Simulation summary

We ran vdW-DF3-opt2 on the (110) surface plane of monoclinic NbP2 (space group C2/m) (9.0 Å film) and found that its calculated band gap is 0.00 eV.

When tetragonal MoPt5Cu4 (space group P4/mmm) is calculated with r2SCAN, the calculated band gap is 0.00 eV.